DFT results

- CaAlAs [P3m1, no. 156], neutral V(Al), calculated in a cell of 27 atoms: vdW-DF-cx mean density of states in a window of roughly ±0.4 eV centred on E_F 0.169 states/eV per atom
- ordered Sn0.5Ge0.5 [Pmma, no. 51], (100) facet, 6.5 Å film with H-terminated surfaces: DFT-PBEsol computed minimum vertical band gap 1.210 eV
- TiNbRu2 [Fm-3m, no. 225], (110) facet, film 4.4 angstroms in thickness: DFT-r2SCAN vacuum work function 4.3 eV
- BaFe2S3 [Cmcm, no. 63], (110) facet, film 13.6 angstroms in thickness: PET-OMat-S (machine-learned potential) surface energy σ 0.2 J/m²
- zinc-blende InAs [F-43m], neutral As-on-In antisite, 32-atom cell: DFT-PBEsol average outward breathing displacement of the defect's nearest neighbours -0.021 Å, greatest distance moved by any host atom 0.021 Å
- Al2O3, (0001) film, about 13 Å thick: HSE06@PBE E_vac − E_VBM 7.9 eV
- Mg3ZnSe4 [Pm-3m]: SevenNet-l3i5 (machine-learned potential) Hill shear modulus 33.53 GPa, Young's modulus (Voigt–Reuss–Hill average) 86.24 GPa, C11 107.3 GPa, C12 47.15 GPa, C44 36.03 GPa
- ordered InP0.5As0.5 [P-4m2, no. 115]: DFT (LDA) lattice parameter a 4.185 Å, unit-cell parameter c 11.80 Å
- diindium trioxide (In2O3), thin film exposing the (0001) face, approximately 10 Å thick: DFT-PBE electron affinity (EA) 5.0 eV
- ordered AlP0.8As0.2 [R3m, no. 160], neutral V(Al) (site 3 of 5), calculated in a cell of 30 atoms: HSE06+D3(BJ) (remark: doubtful: the moment doesn't fit the electron count, so bands are partly filled on this k-mesh) computed largest spacing between adjacent energy levels near the Fermi level 0.934 eV, computed HOMO-LUMO gap 0.000 eV, net spin magnetic moment per cell 2.5 Bohr magnetons, largest on-site spin moment 0.314 Bohr magnetons
- Li3Al2GaO6 [C2/m, no. 12]: revPBE orientationally averaged effective hole mass (harmonic average) 1.427 m_e, Hill shear modulus 82.13 GPa, Young's modulus (Voigt–Reuss–Hill average) 203.1 GPa, maximum phonon frequency at Γ (simulation cell) 640.8 cm-1, mixing energy relative to LiAlO2 and LiGaO2 in the R-3m structure 7.651 meV/atom, VRH Poisson's ratio 0.236
- NbWO4 [Cmmm, no. 65], (010) facet, film 3.6 angstroms in thickness: PET-OMAD-S (machine-learned potential) surface energy σ 1.4 J/m²